GGA-PBEsol gives neutral N at an interstitial site (N_i) in NaCl-type InTe (32-atom supercell) a maximum change in position of a host atom of 0.856 angstrom. DFT-LDA predicts that neutral H at an interstitial site (H_i) in InAlO3 (R32) (40-atom supercell) has a maximum change in position of a host atom of 0.229 angstrom. GGA-PBE predicts that neutral N at an interstitial site (N_i) in rutile-type ZrO2 (24-atom supercell) has a maximum change in position of a host atom of 0.723 angstrom. r²SCAN+D3(BJ) gives neutral H at an interstitial site (H_i) in L-SbOF (24-atom supercell) a maximum change in position of a host atom of 1.308 angstrom. PBE+D3(BJ) predicts that neutral interstitial Ga (Ga_i) in ordered GaSe0.75S0.25 (P3m1) (32-atom supercell) has a maximum change in position of a host atom of 0.219 angstrom. GGA-PBE predicts that neutral interstitial S (S_i) in ordered SnS1.75Se0.25 (R3m) (24-atom supercell) has a maximum change in position of a host atom of 1.176 angstrom. GGA-PBEsol predicts that neutral interstitial O (O_i) in ZnO (F-43m) (32-atom supercell) has a maximum change in position of a host atom of 0.706 angstrom. GGA-PBEsol predicts that neutral N at an interstitial site (N_i) in Zr2InC MAX phase (32-atom supercell) has a maximum change in position of a host atom of 0.412 angstrom. r2SCAN meta-GGA predicts that neutral N at an interstitial site (N_i) in HfTiMo2Si4 (Pm) (32-atom supercell) has a maximum change in position of a host atom of 0.424 angstrom. DFT-LDA predicts that neutral N at an interstitial site (N_i) in spinel CuCr2Se4 (28-atom supercell) has a maximum change in position of a host atom of 0.740 angstrom. r2SCAN meta-GGA predicts that neutral interstitial Sn (Sn_i) in SnPtS3Se (Ima2) (24-atom supercell) has a maximum change in position of a host atom of 0.093 angstrom. GGA-PBEsol gives neutral N at an interstitial site (N_i) in Mg4InSb (R-3m) (24-atom supercell) a maximum change in position of a host atom of 2.056 angstrom.